{"formula": "interstitial Cl in a stack of amorphous SiO2 between Mo(110) electrodes with 1.8 more O per nm²", "case": "1.9 Å from the electrode's outer plane at interface 1, 8.9×10¹³ per cm²", "xc": "DFT-r2SCAN", "remark": "one site in one model; only its sign was checked against measurements", "shift of the electron barrier (positive if the effective work function rises) [eV]": 0.03}
{"formula": "CaF2(111)", "case": "reaction Ca* + 2 F* + SiBr4(g) → Ca vacancy + CaFBr(g) + SiFBr3(g) at a top Ca atom (originally bonded to 7 F), 1.52 nm² cell", "xc": "ωB97M-V//r²SCAN+rVV10", "remark": "r2SCAN+rVV10 missed its lab check on which materials etch", "overall reaction energy per atom removed [eV]": 5.70}
{"formula": "α-cristobalite SiO2(101) with a single-silanol density of 4.9 nm⁻²", "case": "band of the O-H stretch of OH bonded to Si (the higher in wavenumber of 2 such; one mode per cell) at the reacting site after the step O-Hf(C5H5)(NMe2)2* → O-HfH(C5H5)(NMe2)* + MeN=CH2 (earlier: HfCp(NMe2)3 binds at O-H and loses NMe2 as HNMe2), 1.6 nm² cell", "xc": "DFT-PBEsol", "remark": "not checked against measurements; the product may have lower forms; rough, from few k-points", "infrared intensity (per cell, summed over both in-plane directions) [km/mol]": 920}
{"formula": "Mo5 cluster on Mo(110)", "case": "unreacted with the surface", "xc": "DFT-PBEsol", "remark": "the same calculation in r2SCAN+rVV10 missed its lab check", "energy of the heaped or upright form less the flat-lying form [eV]": 1.56}
{"formula": "aqueous oxidation of the Si-Si bond of Si(BH3⁻)(SiH3)(OH)-SiH3 (a cluster model of silicon with boron) by H2O2", "case": "3 further explicit waters, etchant at 1 mol/L, one-step oxidation", "xc": "LC-ωPBE-D3(BJ)/SMD//B3LYP-D4", "remark": "this method missed its lab check", "Gibbs energy of the reactant complex relative to the separated reactants (25 °C) [kJ/mol]": 16.2, "Gibbs energy of the transition state relative to the separated reactants (2 Si-O bonds form, Si-Si breaks, O-O breaks and 5 H transfers, 25 °C) [kJ/mol]": 155.0, "Gibbs energy of the product complex relative to the separated reactants (25 °C) [kJ/mol]": -497.0}
{"formula": "gaseous CrO(OH)", "case": "name: hydroxooxochromium", "xc": "ωB97M-V without VV10//ωB97X-D3(BJ)", "dipole moment [D]": 2.39}
{"formula": "SrHfO3 (perovskite, 8 f.u.) with 1 N-for-O and 1 F-for-O substitutions", "case": "lowest arrangement found, stress-free, space group P1, pseudocubic axes a ≤ b ≤ c", "xc": "DFT-PBEsol", "remark": "not checked against measurements", "lattice constant a [Å]": 4.060, "lattice constant b [Å]": 4.067, "lattice constant c [Å]": 4.109, "volume per formula unit [Å³]": 67.86, "mean bond angle at the anions that join octahedra [degrees]": 156.2, "largest deviation of a cell angle from 90° [degrees]": 0.4}
{"formula": "the gas-phase reaction HfCl2 → HfCl + Cl", "xc": "a collision-limit estimate on PBE0-D3(BJ)", "remark": "not checked against measurements; spin-orbit coupling is treated only roughly", "log10 of an upper bound on the high-pressure rate constant in s⁻¹ (200 °C)": -41.2, "log10 of an upper bound on the high-pressure rate constant in s⁻¹ (300 °C)": -31.2, "log10 of an upper bound on the high-pressure rate constant in s⁻¹ (400 °C)": -24.2}
{"formula": "the aqueous reaction SiF2(SiH3)2 + H2O2 → SiF2(OOH)(SiH3) + SiH4", "case": "undissociated molecules at 1 mol/L in pure water, no explicit solvent", "xc": "ωB97M-V/SMD//B3LYP-D4", "remark": "checked against only a few measurements", "Gibbs energy of reaction at 25 °C [kJ/mol]": -100.3, "electronic energy of reaction [kJ/mol]": -98.0}
{"formula": "Si-Si bond cleavage in SiH2(OH)-Si(SiH3)3 (a cluster model of silicon) by OH⁻ in aqueous solution", "case": "3 further explicit waters, etchant at 1 mol/L, associative path", "xc": "ωB97M-V/C-PCM//B3LYP-D4", "remark": "this method missed its lab check", "Gibbs energy barrier at 25 °C (largest rise from the reactants or any minimum reached first) [kJ/mol]": 54.4, "log10 of the Eyring rate per bond in s⁻¹ (25 °C, 1 mol/L of etchant)": 3.3}
{"formula": "oxidation of the Ga–As bond in the GaAs cluster model GaCl2(H2O)-AsH2 by H2O2 in aqueous solution", "case": "3 further explicit waters, etchant at 1 mol/L, multistep oxidation", "xc": "ωB97M-V/SMD//B3LYP-D4", "remark": "this method missed its lab check; in ωB97M-V/SMD it lies below a neighboring minimum, so is no barrier from that side; includes the metal's uptake of water; the metal may hold too few waters", "Gibbs energy of the second transition state relative to the separated reactants (Ga-As breaks, 25 °C) [kJ/mol]": -271.5}
{"formula": "Ru(PhEt)(chd) adsorbed on Ru(10-15)", "case": "PhEt: ethylbenzene, chd: 1,3-cyclohexadiene", "xc": "r²SCAN+rVV10//rev-vdW-DF2", "remark": "the same calculation in rev-vdW-DF2 missed its lab check; a bond is so stretched that an adsorbate may be little more than its pieces; some starts fell apart, so it may be short-lived", "adsorption energy (negative if bound) [eV]": -6.22, "formation energy (against Ru(s), CH4(g) and H2(g)) [eV]": 10.45}
{"formula": "Ta-site Al in amorphous Ni50Ta50", "case": "mean over sites", "xc": "PBEsol on r²SCAN geometries", "remark": "not checked against measurements; a learned potential made the glass; only 2 sites gave a value; sites were chosen for an easy hop of the host's atom", "binding energy to a neighbouring Ta vacancy (positive if they attract) [eV]": 0.02, "barrier to hop into a neighbouring Ta vacancy [eV]": 0.27}
{"formula": "the gas-phase dissociative ionization e⁻ + CoFCl2 → CoCl2 + F⁺ + 2 e⁻", "xc": "ωB97M-V//ωB97X-D3(BJ)", "remark": "not checked against measurements", "thermochemical threshold energy at 0 K [eV]": 20.06}
{"formula": "the gas-phase protolysis Ni(acac)2 + HCl → Ni(acac)Cl + Hacac", "case": "Hacac: acetylacetone (enol), acac: acetylacetonate", "xc": "ωB97M-V//ωB97X-D3(BJ) (ωB97X-V for some structures)", "remark": "this method missed its lab check on activation energies; the saddle lies below the separated products; a ground state's spin is unsure", "activation enthalpy at 298 K (from separated reactants, triplet path) [kJ/mol]": -17.4}
{"formula": "neutral Sr atom interacting with a neutral In atom in vacuum", "case": "lowest electronic state found, relative to the separate atoms", "xc": "scalar-relativistic PBE0", "remark": "not checked against measurements", "interaction energy (0.7 Å apart) [eV]": 940.2, "interaction energy (0.8 Å apart) [eV]": 568.1, "interaction energy (0.9 Å apart) [eV]": 348.8, "interaction energy (1 Å apart) [eV]": 222.2, "interaction energy (1.1 Å apart) [eV]": 146.7, "interaction energy (1.2 Å apart) [eV]": 99.45}
{"formula": "clean TiN(100)", "case": "reaction Ru(EtCp)2 → C14H17Ru* + H* (by C-H scission, on the surface's metal atoms; Ru(EtCp)2 = bis(ethylcyclopentadienyl)ruthenium), 1.16 nm² cell, gas at 10 Pa", "xc": "transition-state theory on optB88-vdW//r²SCAN+rVV10", "remark": "r2SCAN+rVV10 missed its lab check on sticking probabilities; crowded by its periodic images", "log10 of the reverse rate constant in s⁻¹ (250 °C)": 6.0, "log10 of the reaction probability per collision (250 °C)": -6.0}
{"formula": "tetragonal copper dialuminide (CuAl2)", "sg": "No. 140", "case": "C diffusing interstitially, in the fastest direction, along [001]", "xc": "RPBE + harmonic transition-state theory on rescaled r²SCAN geometries and vibrations", "remark": "not checked against measurements", "log10 of the diffusivity in m²/s (100 °C)": -15.9, "log10 of the diffusivity in m²/s (400 °C)": -11.3, "log10 of the diffusivity in m²/s (800 °C)": -9.1, "activation energy of diffusion (Arrhenius slope at 400 °C) [eV]": 0.78, "log10 of the diffusion prefactor D0 in m²/s (400 °C)": -5.4}
{"formula": "O vacancy near the interface of nitrided SiO2 on Si(001)", "case": "1.1 Å into the Si from interface 1, total charge 0, reaction: Si-Si + H2 → Si-H + H-Si", "xc": "HSE06 + transition-state theory with a kT/h prefactor", "remark": "one path at one site in one model; not checked against measurements", "log10 of the zero-point-corrected forward rate per second (at 125 °C)": -9.8, "log10 of the zero-point-corrected forward rate per second (at 400 °C)": -0.3, "log10 of the zero-point-corrected reverse rate per second (at 125 °C)": -7.3, "log10 of the zero-point-corrected reverse rate per second (at 400 °C)": 1.2}
{"formula": "C at the Σ3 symmetric tilt boundary with (111) boundary plane and [1-10] tilt axis in fcc Rh", "case": "one solute atom per 0.75 nm²", "xc": "DFT-r2SCAN", "remark": "this method missed its lab check", "segregation energy from an interstitial site in bulk Rh (negative if bound) (most stable site) [eV]": 0.00}
{"formula": "(010) face of orthorhombic NiSi (Pnma, b shortest), initially bare, with bromine adsorbed at an areal density of 10.6 atoms nm⁻²", "case": "reaction Br(g) → Br(surface), 1.13 nm² cell", "xc": "rev-vdW-DF2//r²SCAN+rVV10", "remark": "not checked against measurements; a rebuilt layer, which a real surface needn't reach; the starting surface has a lower form", "mean reaction energy (from zero up to this coverage) [eV]": -2.70}
{"formula": "amorphous Si3N4 with 4.3 NH2 and 4.3 NH per nm²", "case": "reaction N-H* + Ru(tmm)(CO)3 → N-Ru(CO)3(tmm·H)* (Ru(tmm)(CO)3 = tricarbonyl(trimethylenemethane)ruthenium) at a full inhibitor layer of CF3COOH (bound by CF3COOH + NH2* → C2O2F3* + NH3; 3.4 per nm²), 1.16 nm² cell, gas at 10 Pa", "xc": "transition-state theory on rev-vdW-DF2//r²SCAN+rVV10", "remark": "not checked against measurements; from a constrained structure, not a true saddle; its edge-sharing tetrahedra may be unusually reactive; one patch of a glass that a learned potential made; the product can fall back, so it assumes a further step that takes 1 s; the slab has a lower form; the true top may be higher; with estimated vibrations", "log10 of the net rate per site in s⁻¹, ignoring competing reactions (150 °C)": -25.6, "log10 of the net rate per site in s⁻¹, ignoring competing reactions (250 °C)": -23.3, "log10 of the net rate per site in s⁻¹, ignoring competing reactions (350 °C)": -21.7}
{"formula": "amorphous InGaZnO4", "case": "O atom (bonded to 1 In, 1 Ga and 1 Zn; 2.81 Å from the defect) at interstitial H (charge -1; as H on metal; nearest metals In at 1.9 Å, In at 2.0 Å, Ga at 3.2 Å, Ga at 3.3 Å and Ga at 3.4 Å)", "xc": "DFT-r2SCAN", "remark": "not checked against measurements; a learned potential made the glass; usually not the lowest form at this charge; includes a lasting rearrangement of the glass; without the cell's charged background, about 0.2 eV higher per unit of positive charge; with the core hole its sign may differ", "initial-state O 1s binding-energy shift (relative to its element's mean in the defect-free film) [eV]": -0.01, "initial-state O 1s binding-energy shift (relative to the same atom without the defect) [eV]": -0.01}
{"formula": "a-HfO2 slab with 6.7 surface OH per nm²", "case": "reaction O-H* + Ru(EtCp)2 → O-Ru(EtCp)* + EtCpH (Ru(EtCp)2 = bis(ethylcyclopentadienyl)ruthenium) at a full inhibitor layer of trimethoxy(propyl)silane (bound by Si(nPr)(OMe)3 + H* → SiC5H13O2* + CH4O; 2.5 per nm²), less one molecule per cell,, 1.19 nm² cell, gas at 10 Pa", "xc": "transition-state theory on HSE06-D3(BJ)//r²SCAN+rVV10", "remark": "not checked against measurements; a surface atom is drawn up, over an unknown barrier; an unconfirmed saddle; one patch of a glass that a learned potential made; the separated products may be too high; with estimated vibrations", "log10 of the net rate per site in s⁻¹, ignoring competing reactions (150 °C)": -34.0, "log10 of the net rate per site in s⁻¹, ignoring competing reactions (250 °C)": -26.8, "log10 of the net rate per site in s⁻¹, ignoring competing reactions (350 °C)": -22.3}
{"formula": "reaction Al(N(CH3)2)* + H* → Al* + HN(CH3)2* on Al-terminated RuAl(100)", "xc": "rev-vdW-DF2", "remark": "this method missed its lab check", "activation barrier from the separately adsorbed reactants [eV]": 1.72}
{"formula": "cubic diamond (carbon)", "case": "Pd interstitial (Pd(i)), with the pure elements as reservoirs", "xc": "DFT-HSE06", "remark": "a lower state may be missing; not converged with the cell's size; a hybrid suits this metal reservoir poorly; not checked against measurements", "formation energy with Fermi level in mid gap [eV]": 21.38, "most stable charge with Fermi level in mid gap [e]": 0.00, "formation energy with Fermi level at valence band top (charge +1) [eV]": 20.20, "formation energy with Fermi level at valence band top (charge 0) [eV]": 21.38, "formation energy with Fermi level at valence band top (charge -1) [eV]": 24.58, "formation energy with Fermi level at valence band top (charge -2) [eV]": 29.40}
{"formula": "amorphous 1:1:4 indium-gallium-zinc oxide", "case": "O atom (neighbours Ga at 1.86 Å (which has 4 O), Zn at 1.93 Å (4 O), In at 2.28 Å (5 O), In at 2.63 Å (4 O); 2.73 Å from the defect) at an O vacancy (charge 0; the missing O was bonded to 2 In and 2 Zn; nearest metals In at 1.8 Å, In at 2.2 Å, Zn at 2.4 Å, Zn at 3.0 Å and Zn at 3.4 Å)", "xc": "HSE06 ΔSCF on r²SCAN geometries", "remark": "not checked against measurements; a learned potential made the glass; it may ionize in a larger cell", "core-level O 1s binding-energy shift (relative to its element's mean in the defect-free film) [eV]": 0.27}
{"formula": "reaction W(cyclo[CCHCHCHCHCH])* → W* + cyclo[CCHCHCHCHCH]* on Si-terminated tetragonal WSi2(112)", "xc": "RPBE//rev-vdW-DF2", "remark": "only an estimate, as no saddle converged", "activation barrier from the adsorbed reactant [eV]": 1.47}
{"formula": "gas-phase dissociation TiCp(NMe2)⁺ (rearranged) → TiCp + NMe2⁺", "xc": "ωB97M-V//ωB97X-D3(BJ)", "remark": "not checked against measurements; a ground state's spin is unsure; the ion is taken intact, though it has a lower isomer", "dissociation energy at 0 K [eV]": 6.88}
{"formula": "PCl3 adsorbed on bare α-Al2O3(0001)", "case": "coverage 0.73 per nm², intact", "xc": "ωB97M-V//r²SCAN+rVV10", "remark": "not checked against measurements; at best metastable, as a reacted form is lower in r2SCAN+rVV10", "adsorption energy (negative if bound) [eV]": -0.76}
{"formula": "product complex of the gas-phase abstraction Ni(tmeda)Cl2 + H → Ni(tmeda)Cl + HCl", "case": "doublet; tmeda: tetramethylethylenediamine", "xc": "PBE0-D3(BJ)//ωB97X-D3(BJ)", "remark": "not checked against measurements", "enthalpy at 298 K relative to the separated reactants [kJ/mol]": -119.6}
{"formula": "2H-WSe2", "sg": "P63/mmc", "case": "Cl on Se's site next to interstitial H, 2H polytype, at the measured lattice, charge 0", "xc": "DFT-r2SCAN", "Bader charge of W (one atom 2.5 Å from the defect's centre, the lower in value of 2 sorts there) [e]": 1.08, "Bader charge of W (mean over 2 atoms 2.5 Å from the defect's centre, the higher in value of 2 sorts there) [e]": 1.15, "Bader charge of Se (one atom 3.1 Å from the defect's centre, the lower in value of 2 sorts there) [e]": -0.58, "Bader charge of Se (mean over 2 atoms 3.1 Å from the defect's centre, the higher in value of 2 sorts there) [e]": -0.52, "Bader charge of Se (mean over 2 atoms 3.3 Å from the defect's centre) [e]": -0.55, "Bader charge of Se (mean over 2 atoms 3.6 Å from the defect's centre) [e]": -0.50}